| Compound | Space group | Case | Functional | Remark | Result |
|---|---|---|---|---|---|
| HfWTi2C4 | #160 | - | PET-OMAD-S (machine-learned potential) | without LO-TO splitting | highest zone-center phonon 717 cm⁻¹ |
| Ba3LaO4 | #12 | - | HISS | - | elastic Debye temperature 327.2 K |
| KLuSe2 | #164 | +2% biaxial strain in the (10-10) plane | r²SCAN | - | volume 29.1 Å³ per atom |
| Sb2Te2O7 | C2/m | - | MACE-MPA-0 (machine-learned potential) | - | formation energy -1.29 eV per atom |
| VW2NbC4 | #65 | - | optPBE-vdW | doubtful: it includes the strain energy of another functional's geometry | formation energy -0.21 eV per atom |
| TiCuB | Cmcm | - | r²SCAN | - | density of states within about 0.2 eV of the Fermi level 0.328 states/eV per atom |
| TiWP2 | P-3m1 | - | r²SCAN | - | formation energy -0.82 eV per atom |
| LaCo2GeP | #107 | - | PBEsol | - | lowest optical phonon at the zone centre (negative if imaginary) 139.8 cm⁻¹ |
| Fe5Al2 | #166 | - | r2SCAN-L | - | magnetic moment 1.51 μB per atom |
| Gd2MnFe2 | Immm | at 5 GPa | PET-OMat-S (machine-learned potential) | - | volume 17.3 Å³ per atom |
| ordered In0.2Ga0.4Al0.4P | #119 | - | r²SCAN | without LO-TO splitting | highest zone-center phonon 456 cm⁻¹ |
| In2TeSe | Cm | - | r2SCAN+D3(BJ) | - | highest zone-centre vibration of the computed cell 215.8 cm⁻¹; energy of mixing from InSe and InTe in the R3m structure 8.580 meV/atom |
| TiRhGe | #189 | - | HSE06 | - | calculated band gap 0.00 eV |
| ordered Al0.25In0.75P0.5Sb0.5 | #8 | - | HSE06 | - | energy of mixing from Al2PSb and In2PSb in the Cm structure 7.856 meV/atom |
| CaPbCdO2Cl2 | Cm | - | r²SCAN | without LO-TO splitting | highest zone-center phonon 518 cm⁻¹ |
| ordered In0.5Al0.25Ga0.25Se | #1 | - | LDA | - | calculated smallest direct gap 0.687 eV |
| PtPd2Cd | #123 | - | HSE06 | - | elastic Debye temperature 233.9 K |
| TaTi2SiC4 | #156 | - | OFR2 | - | density of states within about 0.2 eV of the Fermi level 0.278 states/eV per atom |
| RbNaAuAs | #40 | - | r²SCAN | - | hole mass (harmonic mean over directions) 0.793 m_e |
| Ba6ZrSe8 | Fm-3m | - | PET-OMAD-S (machine-learned potential) | - | formation energy -1.88 eV per atom |
| Ba2IrNiO6 | #225 | +3% biaxial strain in the (001) plane, other dimensions held | PBEsol | - | spin polarisation near the Fermi level 46.67 %; largest spin moment on one atom 1.647 μB |
| K3Ta2NbO9 | P-3m1 | - | PBEsol | - | shear modulus (Hill average) 125.5 GPa; Young's modulus (Hill average) 311.0 GPa; elastic constant C11 356.8 GPa; elastic constant C12 105.5 GPa; elastic constant C13 133.3 GPa |
| InBPSb | #160 | -1.5% uniaxial strain along [0001] | MACE-MPA-0+D3(BJ) (machine-learned potential) | - | volume 21.4 Å³ per atom |
| VS2 | #166 | - | rev-vdW-DF2 | - | density of states within about 0.4 eV of the Fermi level 0.633 states/eV per atom; spin polarisation near the Fermi level 3.28 %; largest spin moment on one atom 0.415 μB |
| RbNaSe | #129 | - | LDA | - | hole mass (harmonic mean over directions) 1.017 m_e |
| Ti4NiCu | P4/mmm | - | PBEsol | - | lowest optical phonon at the zone centre (negative if imaginary) 113.0 cm⁻¹; resistivity from phonons at 300 K (in the basal plane) 23.00 μΩ cm; resistivity from phonons at 300 K (along c) 43.39 μΩ cm; electron-phonon coupling constant λ 0.352; electrons' mean free path at 300 K 6.604 nm |
| CrCo8 | #139 | - | optB88-vdW | doubtful | density of states within about 0.2 eV of the Fermi level 1.316 states/eV per atom; spin polarisation near the Fermi level -50.55 %; largest spin moment on one atom 1.684 μB |
| CaSnSe2 | #166 | - | MS-B86bl | - | electron effective mass 0.23 electron masses |
| AuAg4Sn | #12 | - | PBEsol | without LO-TO splitting | highest zone-center phonon 154 cm⁻¹ |
| L12 TiCo3 | - | +1.2% biaxial strain in the (110) plane | BLYP+SOC | - | magnetic moment 0.67 μB per atom |
| ordered Si1.75Ge1.25P4 | #1 | - | r2SCAN+D3(BJ)-ATM | doubtful: it includes the strain energy of another functional's geometry | energy of mixing from Si3P4 and Ge3P4 in the P31c structure 2.352 meV/atom |
| BaCdCu2O4 | #65 | - | PBEsol | - | calculated band gap 0.00 eV |